DFT results

Within HSE03, In4Ni4BiSb3 (indium nickel bismuth antimonide) (space group P-43m) (remark: without LO-TO splitting) is found to have a highest zone-center phonon of 182 cm-1.